Calculated properties

| Compound | Space group | Method | c33 [GPa] | c44 [GPa] | νH | Polycrystalline longitudinal sound velocity [km/s] | Speed of sound (shear waves, polycrystal) [km/s] | θD from elastic constants [K] |
|---|---|---|---|---|---|---|---|---|
| strontium lead nitride (SrPb2N2) | P-3m1, trigonal | DFT (r2SCAN) | 31.78 | 12.01 | 0.241 | 2.884 | 1.684 | 201.3 |